Computed values

non-crystalline In–Ga–Zn oxide with [In]:[Ga]:[Zn] = 1:1:2, Zn atom (bonded to 3 O; 3.62 Å from the defect) at an O vacancy holding one H (charge +1; as H on metal; the missing O was bonded to 2 Ga and 1 Zn; nearest metals Ga at 1.7 Å, Zn at 2.1 Å, Ga at 2.4 Å, Zn at 3.5 Å and Zn at 3.6 Å) by LAK on r²SCAN geometries (remark: such values missed their lab check; a learned potential made the glass) -> C_Q (e²qQ/h) of ⁶⁷Zn 54.5 MHz
Pt/Al(111) (single adatom, 3% biaxial compression) by r²SCAN+rVV10 -> minimum adatom–Al distance at the TS of the lowest-barrier hop 2.33 Å, height above the topmost atom of the clean surface at the saddle point of the lowest-barrier hop 1.64 Å, abs(μ<sub>spin</sub>) on the adatom (Hirshfeld, easiest-hop saddle) 0.00 μ_B
non-crystalline In–Ga–Zn oxide with [In]:[Ga]:[Zn] = 2:1:2, O atom (neighbours Ga at 2.04 Å (which has 5 O), In at 2.21 Å (6 O), In at 2.27 Å (6 O), In at 2.29 Å (6 O)), defect-free, melt-quenched sample 7, broadened by 1 eV, energy scale aligned to the experimental peak of ZnO by r²SCAN with half a core hole (remark: not checked against measurements; a learned potential made the glass) -> O K-edge absorption intensity at the top of peak 1 of 2 (as a cross section) 1.01 Mb, σ<sub>peak</sub> (O K-edge, 2nd of 2 peaks) 0.97 Mb
silicon (Si) (Fd-3m), Cd dopant on the Si lattice site at the positive (interstitial) Frank partial, Burgers vector 1/3⟨111⟩, line along ⟨110⟩, fault plane (111), core structure: 5/7 ring, with every atom fourfold, one defect per 15.4 Å of line by DFT (r2SCAN) (remark: this method missed its lab check) -> E<sub>b</sub> to the dislocation (E<sub>b</sub> > 0 attractive), E<sub>F</sub> − E<sub>VBM</sub> = 0.16 eV 2.41 eV, E<sub>b</sub> to the dislocation (E<sub>b</sub> > 0 attractive), E<sub>F</sub> − E<sub>VBM</sub> = 0.42 eV 2.29 eV
interstitial H atom near the interface of Al<sub>2</sub>SiO<sub>5</sub> with GaN(0001), interface 1: Ga-face GaN(0001)/Al<sub>2</sub>SiO<sub>5</sub>, 1.8 Å into GaN, coordination: 1 N (q = +1), 1 Ga (q = -1) by DFT (r2SCAN) (remark: one site in one model; a metastable level in HSE06; the H stays a proton, with its electrons on the stack's own atoms; its depth differs with its charge; the same calculation in HSE06 missed its lab check) -> (0/-1) charge transition level above the VBM of GaN 1.52 eV
fivefold-coordinated site on GaF<sub>3</sub>(01-12), reaction GaH* + F* + H2(g) → GaH2* + HF(g) at a top Ga atom (originally bonded to 5 F), A = 2.01 nm² per surface cell by ωB97M-V//r²SCAN+rVV10 (remark: not checked against measurements; a state may be metastable) -> reaction energy of the ligand uptake step 1.29 eV
post-reaction complex of the ligand exchange RuOF<sub>4</sub> + Zn(C<sub>2</sub>H<sub>5</sub>)<sub>2</sub> → RuO(C<sub>2</sub>H<sub>5</sub>)F<sub>3</sub> + Zn(C<sub>2</sub>H<sub>5</sub>)F in the gas phase, S = 0 by ωB97X-D3(BJ) -> Zn-F bond distance (bond that forms during the reaction) 2.02 Å, Mayer bond order for the zinc–fluorine bond established in the course of the reaction 0.28
reaction Ti(C6H6)2* → Ti(cyclo[CCHCHCHCHCH])(C6H6)* + H* on Si-terminated C54-TiSi2(111) precovered with 8.8 Si per nm², lateral cell area: 1.82 nm² by harmonic transition-state theory on RPBE//rev-vdW-DF2 (remark: the search may have missed a lower arrangement of the layer; may be too fast, as any rise to the separated fragments isn't counted) -> log10(k<sub>f</sub>/s⁻¹) at 200 °C 0.8, log10(k<sub>f</sub>/s⁻¹) at 300 °C 2.9, log10(k<sub>f</sub>/s⁻¹) at 400 °C 4.4, common logarithm of the reaction probability per molecule striking the surface from the gas at 300 °C -11.8